{"compound": "[HfF3(OH)(H2O)2] species in an aqueous medium", "system": "singlet state, octahedral geometry", "method": "ωB97M-V/SMD//B3LYP-D4 with 12 explicit outer waters", "total charge on the outer waters from IAO population analysis [e]": 0.21}
{"compound": "aqueous [Cu(NO3)2(H2O)4]", "system": "octahedral, doublet, ligand bound by 2 O; ligand, in any protonation state: nitrate", "method": "ωB97M-V/SMD//B3LYP-D4 with 12 explicit outer waters", "total charge on the outer waters from IAO population analysis [e]": 0.30}
{"compound": "aqueous-phase [Ga(NH3)5(H2O)]3+", "system": "singlet state, octahedral geometry", "method": "ωB97M-V/SMD//B3LYP-D4 with 12 explicit outer waters", "total charge on the outer waters from IAO population analysis [e]": 0.45}
{"compound": "[Ru(C4H3O4)(OH)(H2O)4]+ in aqueous media", "system": "octahedral, doublet, ligand bound by 1 carboxyl O, protonated at carboxyl O; ligand, in any protonation state: maleate", "method": "ωB97M-V/SMD//B3LYP-D4 with 12 explicit outer waters", "total charge on the outer waters from IAO population analysis [e]": 0.49}